Calculated properties

the protonolysis reaction RuCl3F(g) + HF(g) → RuCl2F2(g) + HCl(g) was studied in ωB97X-D3(BJ), where its length of the newly formed Ru–F bond in the first product equals 1.84 angstrom, its Mayer bond order of the new Ru-F bond in the first product equals 0.85, its Hirshfeld charge of Ru in the first product equals 0.78 e, its new H–Cl bond length in the second product equals 1.28 angstrom and its Mayer bond order (MBO) of the newly formed H–Cl bond in the second product equals 0.99.

An O atom (bonded to 1 Ga and 3 Zn; 3.72 Å from the defect) at interstitial H (charge -1; as a hydroxyl; nearest metals Zn at 2.5 Å, Zn at 2.5 Å, Zn at 3.3 Å, Zn at 3.4 Å and Zn at 3.6 Å) in amorphous Ga-Zn oxide (Ga:Zn = 1:5) was studied in r2SCAN (remark: not checked against measurements; a learned potential made the glass; it may ionize in a larger cell; metals trap two of the electrons, and in HSE06 such forms are almost never as stable as charge +1; without the cell's charged background, about 0.2 eV higher per unit of positive charge; with the core hole its sign may differ), where its initial-state O 1s binding energy relative to the average for oxygen in the defect-free film equals 0.18 eV and its O 1s binding energy shift in the initial-state approximation, relative to the same atom without the defect equals -0.08 eV.

Within ωB97X-D3(BJ), the transition state of the gas-phase reaction Ru(cyclo[CHCHCHCHN])(EtCp) + C6H5OH → Ru(OC6H5)(cyclo[CHCHCHCHN]) + EtCpH (singlet path; second reactant: a molecular model of a phenolic hydroxyl; surface modeled: an oxidised carbon mask, or a resist; EtCpH: 1-ethylcyclopentadiene) is found to have a d(H–C) of the forming bond of 1.34 angstrom and a Mayer bond index for the forming H-C bond of 0.52.

An In atom (with a share of the trapped electrons; neighbours O at 2.09, 2.12, 2.27 and 2.38 Å; nearest metal In at 3.05 Å; 1.94 Å from the defect) at an O vacancy holding one H (charge -1; as H on metal; the missing O was bonded to 4 In; nearest metals In at 1.9 Å, In at 2.2 Å, In at 2.4 Å, In at 2.4 Å and In at 3.4 Å) in amorphous In2O3 was studied in r2SCAN ΔSCF (remark: not checked against measurements; a learned potential made the glass; it may ionize in a larger cell; metals trap two of the electrons, and in HSE06 such forms are almost never as stable as charge +1; includes a lasting rearrangement of the glass; without the cell's charged background, about 0.2 eV higher per unit of positive charge), where its In 3d chemical shift in binding energy, referenced to the average of all In sites in the defect-free film equals -0.73 eV.

Within r2SCAN+rVV10//rev-vdW-DF2, the reaction Pt(CH3)3(Cp)* → Pt(CH3)3* + (Cp)* on Si-terminated PtSi(011) (axes b < a < c) precovered with 2.5 H per nm² (1.58 nm² of surface per periodic cell) (remark: the same calculation in rev-vdW-DF2 missed its lab check on clean surfaces' barriers; the path may rise further; any barrier to entering the layer is left out; only an estimate, as no saddle converged) is found to have an energy of the activated complex relative to the reactant in the gas phase of -0.67 eV.

Within LAK on r2SCAN geometries, a Zn atom (with a share of the trapped electrons; neighbours O at 1.95, 1.98 and 2.03 Å; nearest metal Zn at 2.48 Å; 2.08 Å from the defect) at an O vacancy (charge 0; the missing O was bonded to 1 Ga and 3 Zn; nearest metals Zn at 1.4 Å, Zn at 1.8 Å, Zn at 2.1 Å, Ga at 2.2 Å and Ga at 3.5 Å) in amorphous Ga-Zn oxide (Ga:Zn = 1:1) (remark: such values missed their lab check; a learned potential made the glass) is found to have a nuclear quadrupole coupling constant C_Q of ⁶⁷Zn of 23.3 MHz and a quadrupolar asymmetry of 0.60.

A Ga atom (bonded to 3 C, and to O of the surface) of intact adsorbed Ga(iPr)3 on (101)-oriented α-cristobalite SiO$_{2}$ with a single-silanol surface concentration of 4.9 × 10¹⁴ cm⁻² (areal coverage of 0.61 per square nanometer) was studied in r2SCAN ΔSCF on r2SCAN+rVV10 geometries (remark: its lab check passed, but had no case like this; its calibration, in a metal, may not carry over), where its Ga 2p3/2 core ionization energy (relative to the vacuum level of the surface with no adsorbate, calibrated using one experimental peak) equals 1121.39 eV.

the reaction Al(iPr-amd)(CH3)* → Al(iPr-amd)* + CH3* on Al/Cu-terminated θ-CuAl2(101) (iPr-amd: N,N'-diisopropylacetamidinate) was studied in optB88-vdW//rev-vdW-DF2 (remark: the same calculation in rev-vdW-DF2 missed its lab check), where its activation energy from the adsorbed reactant equals 0.64 eV.